LAK run on HfTaAl4 (F-43m) finished: mean density of states in a window of roughly ±0.4 eV centred on EF = 0.442 states/eV per atom
GGA-PBEsol run on Mg2InN (R-3m), neutral In vacancy, 28-atom cell finished: mean density of states in a window of roughly ±0.4 eV centred on EF = 0.282 states/eV per atom
SOGGA run on CoB(110) slab (I4_1/amd), 5.2 Å thin film finished: mean density of states in a window of roughly ±0.2 eV centred on EF = 0.701 states/eV per atom
LDA run on Y3Pt2AgIn3(10-10) slab (P-62m), 20.0 Å thin film finished: work function φ = 3.72 eV
r²SCAN+SOC run on Ta5Cu(110) slab (C2/m), 12.8 Å thin film finished: mean density of states in a window of roughly ±0.2 eV centred on EF = 0.907 states/eV per atom
r²SCAN run on TiCoSn(11-20) slab (P6_3/mmc), 8.8 Å thin film finished: average nearest-neighbor distance = 2.523 Å, distance between the top and bottom atomic planes of the slab = 7.500 Å, shortest interatomic distance = 2.431 Å
GGA-PBEsol run on Ta3Te4(0001) slab (P6_3/m), 8.9 Å thin film finished: surface energy = 1.01 J m⁻²
GGA-PBEsol run on Sr2Ir4AlGe3 (P-4m2) finished: mean density of states in a window of roughly ±0.4 eV centred on EF = 0.432 states/eV per atom
r²SCAN run on ordered Si0.5Ge0.25Sn0.25 (I2_12_12_1), neutral Sn vacancy, 32-atom simulation cell finished: average outward breathing displacement of the defect's nearest neighbours = -0.346 Å, maximum change in position of a host atom = 0.427 Å
r²SCAN run on MgPtO3(11-20) slab (R3c), 10.3 Å thin film finished: ionization energy = 6.25 eV
r²SCAN run on BaZn2AlSn (I4mm), In substituting for Al, 1 in 5 finished: energy of substitution = -0.31 eV
r²SCAN run on Ni2Pd3AuZn6 (I4mm) finished: bulk modulus B = 158 GPa
HSE run on akimotoite (MgSiO3) (R-3), Fe incorporated on the Si sublattice, on 1 of 14 sublattice sites (remark: doubtful) finished: computed largest gap near EF = 3.440 eV; vs expt.: undoped MgSiO3 (enstatite, Pbca): band gap 8.8 eV (300 K, normal-incidence specular reflectance)
HSE run on ZnCdSi2As4 (I-4) finished: ρ_calc = 4.868 g/cm3, average nearest-neighbor distance = 2.409 Å, lattice parameter along the a axis = 5.763 Å, c lattice constant = 10.96 Å, average distance from Zn to its 4 nearest neighbors = 2.495 Å, average distance from Cd to its 4 nearest neighbors = 2.617 Å
PET-OMAD-S (machine-learned potential) run on Nb12PtSn3 (Pmmm), neutral Sn vacancy (site 1 of 2), 32-atom cell, from the pure elements finished: energy of formation = 4.07 eV
optPBE-vdW run on Mn2Al2SiGe (Imma) (remark: doubtful: it includes the strain energy of another functional's geometry) finished: formation energy referenced to the P4/nmm phases of MnAlGe and MnAlSi = 3.037 meV per atom